the reaction SiCl2* → SiCl* + Cl* on Si/Ti-terminated C54-TiSi2(131) (axes a < b < c); optB88-vdW//rev-vdW-DF2 (remark: not checked against measurements); reaction energy E_rxn, non-interacting separate adsorbates: -0.27 eV
Ru(EtCp)2 adsorbed on Ru(10-15); optB88-vdW//rev-vdW-DF2 (remark: the same calculation in rev-vdW-DF2 missed its lab check on binding energies); Gibbs free energy change on adsorption (harmonic) at 200 °C and 10 Pa: -1.72 eV; Gibbs free energy change on adsorption (harmonic) at 300 °C and 10 Pa: -1.44 eV; Gibbs free energy change on adsorption (harmonic) at 400 °C and 10 Pa: -1.17 eV
ferroelectric t-BaTiO3(001) (P4mm) between (001)-oriented platinum plates with no voltage across them, 13 cation planes thick, ending in TiO2, fcc Pt strained to fit the film, abrupt single-domain model, at the interface that the polarization points away from; r2SCAN+rVV10 (remark: not checked against measurements); interplanar distance from the film's interfacial cation layer to the nearest electrode plane: 2.12 Å; corrugation of the electrode plane nearest the film: 0.00 Å; electrode Bader charge (half nearest the interface): 0.29 e/nm²; average Bader charge of the film's outermost O atoms: -1.14 e; maximum height of the film's O atoms above its outermost cation plane: 0.01 Å
the gas-phase dissociative electron attachment e⁻ + MoCl2(NCMe)2 → MoCl2(NCMe)⁻ + MeCN, NCMe: acetonitrile; ωB97M-V//ωB97X-D3(BJ) (remark: not checked against measurements; a ground state's spin is unsure); thermochemical threshold at 0 K: -1.01 eV
pristine W(110), reaction Hf(NEtMe)4 → C12H31HfN4* + H* (by C-H scission; Hf(NEtMe)4 = tetrakis(ethylmethylamido)hafnium) at a full inhibitor layer of (dimethylamino)trimethylsilane (bound by SiMe3(NMe2) → SiC5H14N* + ½ H2; 2.0 per nm²), simulation cell cross-section 1.48 nm²; optB88-vdW//r2SCAN+rVV10 (remark: not checked against measurements; the inhibitors move aside, over an unknown barrier); apparent activation energy relative to the separated reactants: 0.39 eV; change in transition-state energy on inhibition, inhibited minus uninhibited, most favourable site on each surface: 3.11 eV; final-state energy with products adsorbed, relative to reactants at infinite separation: -0.64 eV
3C-SiC [F-43m], V_Si defect, 3C polytype, charge +1, spin 1/2, about C2v symmetry, nucleus: C with 4 Si at 1.88 to 1.89 Å, 2.93 Å from the atom with the most spin, mean of 2 alike; PBEsol on HSE06 geometries (remark: a lower, rearranged state exists; the state is in doubt; may be spin-contaminated); isotropic HFCC for ¹³C: 11.5 MHz; dipolar ¹³C hyperfine coupling constant T (A∥ = a_iso + 2T): 4.02 MHz; atomic spin population (Voronoi partitioning): 0.037 electrons
β-Si3N4(0001) with NH2 and NH coverages of 6.0 and 6.0 nm⁻², etch step (*N)2(*NH)GeF + HF(g) → (*N)2GeF2···*NH2 (HF adding across the Ge-N back bond (to *NH); Ge in place of the reacting Si atom), supercell cross-section 1.50 nm²; r2SCAN+rVV10; d(Ge–F) of the new bond in the product: 1.84 Å; d(N–H) of the new bond in the product: 1.04 Å
gaseous Al(CF3), name: (trifluoromethyl)aluminium; r2SCAN-D4//ωB97X-D3(BJ); adiabatic ionization energy (AIE): 8.40 eV
Heusler Ni2TaAl, r²SCAN geometry; r2SCAN with spin–orbit coupling + Boltzmann transport with a constant mean free path (remark: the same calculation in r2SCAN missed its lab check; the lattice has imaginary phonons at 295 K in one or more functionals); apparent carrier concentration from the magnitude of the mean Hall coefficient at 295 K: 2.24 ×10²² cm⁻³; Hall mobility per nm of mean free path at 295 K: 2.33 cm²/Vs
subsurface interstitial B under the Al-terminated RuAl(100) surface, 1.4 B atoms/nm², most stable site 2.15 to 4.3 Å deep; rev-vdW-DF2 (remark: this method missed its lab check on pure metals); absorption energy of B relative to BH3(g) − 3/2 H2(g) (negative = exothermic): -0.12 eV; energy relative to the B adatom: -0.71 eV
amorphous In-Zn oxide (In:Zn = 1:3), O atom (bonded to 1 In and 3 Zn; 2.87 Å from the defect) at interstitial H (charge +1; as a hydroxyl; nearest metals Zn at 2.4 Å, Zn at 2.4 Å, Zn at 2.4 Å, In at 2.5 Å and In at 2.7 Å); LAK on r2SCAN geometries (remark: such values missed their lab check; a learned potential made the glass); C_Q (e²qQ/h) of ¹⁷O: -2.49 MHz
amorphous HfO2 with 6.7 OH per nm², reaction O-H* + Hf(NMe2)4 → O-Hf(NMe2)3* + HNMe2 (Hf(NMe2)4 = tetrakis(dimethylamido)hafnium) at a full inhibitor layer of acetylacetone (enol) (bound by Hacac + OH* → C5H7O2* + H2O; 3.3 per nm²), less one molecule per cell,, 1.19 nm² cell; rev-vdW-DF2//r2SCAN+rVV10 (remark: not checked against measurements; a surface atom is drawn up, over an unknown barrier; one patch of a glass that a learned potential made); final-state energy with products adsorbed, relative to reactants at infinite separation: -0.24 eV; reaction energy from the separated reactants to the separated products: 0.19 eV